Computed values

Formula; System; Functional; Remark; Result
adsorbate-free Co (0001) facet; "surface Co atom (bonded to H and 9 Co; level with the adsorbate-free surface's top heavy atom; one of 6 alike) beside reacted GeH4 (split into GeH (on Co) and 3 × H (on Co)), surface coverage 1.19 nm⁻²"; r2SCAN ΔSCF on r2SCAN+rVV10 geometries; "its lab check passed, but had no case like this; other products may be lower; about the mean of a spin-split line"; "core-level Co 2p3/2 binding-energy shift (relative to the substrate's own line) -0.01 eV; initial-state part of the Co 2p3/2 shift (relative to the substrate's own line) -0.02 eV; final-state (screening) part of the Co 2p3/2 shift (relative to the substrate's own line) 0.01 eV"
(111)-oriented CoSi₂ with a bare surface ending in the atomic planes Si, Co, Si; "surface Co atom (bonded to 7 Si, and to Ti of the adsorbate; 0.4 Å below the adsorbate-free surface's top heavy atom) beside intact adsorbed TiCl4, surface coverage 0.91 nm⁻²"; RPBE ΔSCF on r2SCAN+rVV10 geometries; "its lab check passed, but had no case like this; at best metastable, as a reacted form is lower"; core-level Co 2p3/2 binding-energy shift (relative to the substrate's own line) 0.19 eV
(111) surface of iridium with 25% of its fcc hollows occupied by oxygen in a 2×2 superstructure; "Co atom (in C6H5CoO; bonded to 6 C, and to 2 Ir of the surface) of reacted CoCp(CO)2 (split into C6H5CoO (on Ir) and CO (on Ir)), surface coverage 0.98 nm⁻²"; RPBE ΔSCF on r2SCAN+rVV10 geometries; "not checked against measurements; other products may be lower; less sure for a transition metal in a compound"; core-level Co 2p3/2 binding-energy shift (relative to Co bonded to 7 C in gaseous CoCp(CO)2, after adding the adsorbate-free surface's work function) -2.00 eV
bare a-InGaZnO₄; Co atom (bonded to 7 C, and to Ga of the surface) of intact adsorbed CoCp(CO)2, surface coverage 0.86 nm⁻²; r2SCAN ΔSCF on r2SCAN+rVV10 geometries; "not checked against measurements; one small patch, and a learned potential made the glass; a bond of the surface opens; less sure for a transition metal in a compound"; "core-level Co 2p3/2 binding-energy shift (relative to Co bonded to 7 C in gaseous CoCp(CO)2) 0.02 eV; initial-state part of the Co 2p3/2 shift (relative to Co bonded to 7 C in gaseous CoCp(CO)2) 1.40 eV; final-state (screening) part of the Co 2p3/2 shift (relative to Co bonded to 7 C in gaseous CoCp(CO)2) -1.38 eV"
bare NiAl(110) surface; Co atom (bonded to 3 C and N, and to Al of the surface) of intact adsorbed Co(CO)3(NO), surface coverage 1.08 nm⁻²; r2SCAN ΔSCF on r2SCAN+rVV10 geometries; "not checked against measurements; less sure for a transition metal in a compound"; "core-level Co 2p3/2 binding-energy shift (relative to Co bonded to N and 3 C in gaseous Co(CO)3(NO), after adding the adsorbate-free surface's work function) -3.26 eV; initial-state part of the Co 2p3/2 shift (relative to Co bonded to N and 3 C in gaseous Co(CO)3(NO), after adding the adsorbate-free surface's work function) -0.55 eV; final-state (screening) part of the Co 2p3/2 shift (relative to Co bonded to N and 3 C in gaseous Co(CO)3(NO), after adding the adsorbate-free surface's work function) -2.71 eV"
bare RuAl(110) surface; Co atom (bonded to 3 C and N, and to 2 Al and Ru of the surface) of intact adsorbed Co(CO)3(NO), surface coverage 1.00 nm⁻²; RPBE ΔSCF on r2SCAN+rVV10 geometries; "not checked against measurements; at best metastable, as a reacted form is lower; less sure for a transition metal in a compound"; core-level Co 2p3/2 binding-energy shift (relative to Co bonded to N and 3 C in gaseous Co(CO)3(NO), after adding the adsorbate-free surface's work function) -3.97 eV
clean (010)-oriented NiSi surface (Pnma convention, b shorter than a and c); Co atom (bonded to 3 C and N, and to Si and Ni of the surface) of intact adsorbed Co(CO)3(NO), surface coverage 0.89 nm⁻²; r2SCAN ΔSCF on r2SCAN+rVV10 geometries; "not checked against measurements; the thin slab distorts; the surface is metastable, as it has a lower form; partly dissociated, with a bond stretched by over 18%; a bond of the surface opens; less sure for a transition metal in a compound"; "core-level Co 2p3/2 binding-energy shift (relative to Co bonded to N and 3 C in gaseous Co(CO)3(NO), after adding the adsorbate-free surface's work function) -3.34 eV; initial-state part of the Co 2p3/2 shift (relative to Co bonded to N and 3 C in gaseous Co(CO)3(NO), after adding the adsorbate-free surface's work function) -0.52 eV; final-state (screening) part of the Co 2p3/2 shift (relative to Co bonded to N and 3 C in gaseous Co(CO)3(NO), after adding the adsorbate-free surface's work function) -2.82 eV"